Computed values

* ordered In0.2Al0.8P (space group R3m), -0.5% biaxial strain in the (0001) plane: GFN1-xTB (tight binding) strain energy Es 0.498 meV/atom, mean in-plane stress σ∥ (positive = tensile) -0.711 GPa
* ordered MgTe0.25Se0.75 (space group Pm-3m), +2% biaxial strain in the (111) plane: mBEEF strain energy Es 6.981 meV/atom, mean in-plane stress σ∥ (positive = tensile) 2.558 GPa
* F6InNaSn (space group P312), +1% biaxial strain in the (0001) plane: WC strain energy Es 0.480 meV/atom, mean in-plane stress σ∥ (positive = tensile) 0.443 GPa
* NbP2 (space group C2/m), +1% biaxial strain in the (001) plane, other dimensions held: PET-OMat-S (machine-learned potential) strain energy Es 3.345 meV/atom, mean in-plane stress σ∥ (positive = tensile) 3.226 GPa
* AlPSZn (space group R3m), -1% biaxial strain in the (10-10) plane: PET-MAD-S 1.6 (machine-learned potential) strain energy Es 1.733 meV/atom, mean in-plane stress σ∥ (positive = tensile) -1.466 GPa
* CdPbSe4Sn2 (space group Pmmm), +3.38% shear strain between [100] and [010]: SevenNet-0 (machine-learned potential) strain energy Es 1.287 meV/atom, shear stress σs 0.450 GPa
* AlAsIn2Sb2 (space group I-4m2), +1.5% biaxial strain in the (001) plane: PET-OMat-S (machine-learned potential) strain energy Es 2.782 meV/atom, mean in-plane stress σ∥ (positive = tensile) 0.925 GPa
* BBaFO3Zn (space group P-6), +2% biaxial strain in the (11-20) plane: r2SCAN strain energy Es 4.557 meV/atom, mean in-plane stress σ∥ (positive = tensile) 2.605 GPa